Computed values

compound & space group & system & theory & remark & result \\
\hline
thortveitite-type In2Si2O7 & - & (110)-oriented surface, 10.4 Å film & PBE & - & conduction band minimum below the vacuum level 4.91 eV \\
YScTa2O8 & P1 & - & GW (G0W0@PBE) & - & calculated band gap E_g 5.16 eV \\
LaGa2 & - & (11-20) thin film, about 8 Å thick, with Cu for the outermost Ga & PBEsol & doubtful & mean density of states in a window of roughly ±0.2 eV centred on E_F 0.796 states/eV per atom \\
LiGaO2 & #123 & (110)-oriented surface, 8.5 Å film & PBE & - & mean nearest-neighbour distance 1.972 Å; separation of the film's two opposite outermost atomic planes 8.449 Å; shortest nearest-neighbor distance 1.923 Å \\
Cd3HgSeTe3 & #160 & (11-20)-oriented surface, 11.3 Å film & PBEsol & - & conduction band minimum below the vacuum level 4.25 eV \\
CsCNS & #62 & (100)-oriented surface, 7.9 Å film & PBEsol & - & ionization energy 5.47 eV \\
B20 RuGe & - & (001)-oriented surface, 4.8 Å film & PBEsol & - & work function Φ 4.73 eV \\
TiSiO4 & #109 & (110)-oriented surface, 8.8 Å film & revPBE & - & ionization energy 7.46 eV \\
ZrTiGe2 & #38 & (010)-oriented surface, 7.7 Å film & PBEsol & - & mean density of states in a window of roughly ±0.2 eV centred on E_F 0.792 states/eV per atom \\
Hf3ZrC4 & Pmmm & Na substituting for Zr, 1 in 4 & r2SCAN & - & substitution energy 7.09 eV \\
BAl2P2As & #44 & (100)-oriented surface, 3.7 Å film & SCAN & - & ionization energy 5.98 eV \\
CdZnGa4O8 & #216 & nickel-on-gallium substitution, 1 in 8 & LDA & - & total spin moment per cell 1 μB; maximum atom-resolved spin moment 0.713 μB \\
Sb4Se3S3 & - & nanosheet & PBE+D3 & doubtful: the cell and its end members may not have kept one structure & E_mix (reference: Sb2S3 and Sb2Se3 sheets of the same type) 6.427 meV atom⁻¹ \\
Ru2Cu3Al5 & #12 & (100)-oriented surface, 12.1 Å film & r2SCAN & - & calculated band gap E_g 0.00 eV \\
NaAsF6 & Fm-3m & (001) surface, 8.1 Å film & LDA & - & ionization energy 10.17 eV \\
Ba2SrSi6 & #2 & neutral strontium self-interstitial, 36-atom cell, from the pure elements & PBEsol & - & defect formation energy 3.29 eV \\
HfZrCN & #123 & (110)-oriented surface, 9.2 Å film & PBEsol & - & work function Φ 3.14 eV \\
WMoSe2Te2 & #156 & chlorine-on-selenium substitution (next to 3 Mo), 1 in 8 & rev-vdW-DF2 & - & substitution energy 0.53 eV \\
NbSe2 & - & neutral Nb vacancy in a sheet, 36-atom cell, Se-rich & PBEsol & - & defect formation energy 2.56 eV \\
ZrTiN2 & #187 & - & r2SCAN & doubtful & average Fermi velocity 4.188 10⁵ m/s \\
SrMgSe2 & #166 & neutral vacant selenium site, under -1.5% of biaxial strain in the (0001) plane ({111} on the underlying cubic axes), 28-atom cell, from the pure elements & PBE+D3(BJ) & doubtful: it includes the strain energy of another functional's geometry & defect formation energy 4.41 eV \\
Sc3AlGa2N6 & #12 & - & PBE & - & volume 10.4 Å^3/atom \\
NbWTe4 & #8 & nanosheet, 1 layer & PBE & doubtful: it includes the strain energy of another functional's geometry & heat of formation -0.14 eV atom⁻¹ \\
NbTaC2 & #123 & (110)-oriented surface, 8.9 Å film & MACE-MPA-0 (machine-learned potential) & - & surface energy 1.74 J m⁻² \\